Task: estimate the PBEsol on HSE06 geometries result for nitrogen incorporated on the oxygen sublattice in cassiterite (tin(IV) oxide) (charge 0, spin 1/2, about C2v symmetry, nucleus: Sn with 6 O at 2.04 to 2.07 Å, 4.7 Å from the atom with the most spin) (remark: the isotropic part lacks core polarization).
Answer: Fermi contact term of the ¹¹⁹Sn hyperfine interaction 33.8 MHz and axial hyperfine parameter b(¹¹⁹Sn) in A∥ = a + 2b 0.61 MHz